Simulation summary

crystal, system, theory, remark, result
"Al(CH₃)₂BrCl adsorbate on Al₃Ta(110), Al-terminated", -, RPBE//rev-vdW-DF2, the same calculation in rev-vdW-DF2 missed its lab check, "formation energy (against Al(s), HBr(g), CH4(g), HCl(g) and H2(g)) -1.73 eV"
molecular O₂ at an interstitial site in a-InGaZnO₄ with a reduced density of 5.53 g/cm³, "at a site beside a void where it rests at charge 0 as a triplet O2 molecule, with O bonded to no metal, and O bonded to no metal, Fermi level at the conduction band minimum, against O2 gas", DFT-HSE06, "a learned potential made the glass; not checked against measurements, and a related check on crystals missed; without dispersion; one site in one model", formation energy (charge 0) 0.22 eV; formation energy (charge -1) 0.04 eV; formation energy (charge -2) 0.22 eV
interstitial Cl in non-crystalline Ga-Zn oxide of metal ratio Ga:Zn = 5:1, "at a site where it rests at charge -1 as a chloride ion, with Cl bonded to Ga at 2.28 Å, Ga at 2.60 Å, Fermi level at the conduction band minimum, against ½Cl2", DD-PBE0, a learned potential made the glass; not checked against measurements; one site in one model, formation energy (charge -1) -1.67 eV
adsorbed NH₂NH on a ruthenium (0001) surface already covered with 1.3 ethylbenzene molecules per square nanometer, "1.59 nm² cell, PhEt: ethylbenzene", rev-vdW-DF2, this method missed its lab check on clean surfaces, formation energy (against NH3(g) and H2(g)) 0.37 eV
F_i in a-In-Ga-Zn-O (In:Ga:Zn = 3:2:1), "at a site where it rests at charge -1 as a fluoride ion, with F bonded to Ga at 1.91 Å, In at 2.49 Å, Fermi level at the conduction band minimum, against ½F2", HISS, a learned potential made the glass; not checked against measurements; one site in one model, formation energy (charge -1) -4.04 eV
N_O defect in a-In-Ga-O (In/Ga = 3/1), "at an O site originally bonded to Ga at 1.93 Å, Ga at 1.93 Å, In at 2.13 Å, Fermi level at the conduction band minimum, against ½N2 and ½O2", DFT-HSE06, "a learned potential made the glass; not checked against measurements, and a related check on crystals missed; a single hole may be bound too weakly; one site in one model", formation energy (charge 0) 4.51 eV
Mo(110) with adsorbed Mo(PF₃)₂, -, r2SCAN+rVV10//rev-vdW-DF2, "the same calculation in rev-vdW-DF2 missed its lab check; some starts fell apart, so it may be short-lived", "formation energy (against Mo(s), HF(g), PH3(g) and H2(g)) -6.16 eV"
H interstitial at the interface of coherently strained Si₀.₅Ge₀.₅ on Si(001), "0.0 Å into the Si from interface 1, bonded to 1 Ge + 1 Si at charge +1, bonded to 1 Si at charge -1, Fermi level at the VBM of Si0.5Ge0.5, against H2 molecules", DFT-HSE06, one site in one model; not checked against measurements, formation energy (charge +1) 1.36 eV; formation energy (charge 0) 1.82 eV; formation energy (charge -1) 1.80 eV
COH adsorbed on the Al/Sc termination of Al₃Sc(111), -, rev-vdW-DF2, this method missed its lab check, "formation energy (against CH4(g), H2O(g) and H2(g)) 2.15 eV"
Cl on O's site in amorphous Ga-Zn oxide (Ga:Zn = 1:5), "at an O site originally bonded to Ga at 1.80 Å, Ga at 1.82 Å, Zn at 1.96 Å, Fermi level at the conduction band minimum, against ½Cl2 and ½O2", DFT-HSE06, a learned potential made the glass; not checked against measurements; one site in one model, formation energy (charge +1) 3.06 eV
Ir(cyclo[CCH2CH2CHCHCH2CH2CH])(MeCp) adsorbed on Ir(211), -, RPBE//rev-vdW-DF2, "the same calculation in rev-vdW-DF2 missed its lab check; some starts fell apart, so it may be short-lived", "formation energy (against Ir(s), CH4(g) and H2(g)) 14.93 eV"
Ta(N(CH₃)₂)/TaSi₂(101̄2) (Si-terminated), -, rev-vdW-DF2, this method missed its lab check, "formation energy (against Ta(s), CH4(g), NH3(g) and H2(g)) 0.88 eV"
Cu(111) with adsorbed CH₃C(CH)CH₂, -, rev-vdW-DF2, this method missed its lab check, formation energy (against CH4(g) and H2(g)) 4.23 eV
Co(0001) with adsorbed CH₃C(C)NH₂, -, r2SCAN+rVV10//rev-vdW-DF2, the same calculation in rev-vdW-DF2 missed its lab check, "formation energy (against CH4(g), NH3(g) and H2(g)) 3.20 eV"
CH3N(CH2)CH3 adsorbed on Al/Ir-terminated IrAl(110), -, rev-vdW-DF2, this method missed its lab check, "formation energy (against CH4(g), NH3(g) and H2(g)) 1.83 eV"
Si vacancy near the interface of SiO2 on 4H-SiC(11-20), "3.8 Å into the 4H-SiC from interface 2, at a site bonded to 4 C, Fermi level at the VBM of 4H-SiC, against Si", DFT-r2SCAN, one site in one model; the defect moves or rebonds away from this site; not checked against measurements, formation energy (charge +2) 4.83 eV; formation energy (charge +1) 5.71 eV; formation energy (charge 0) 7.35 eV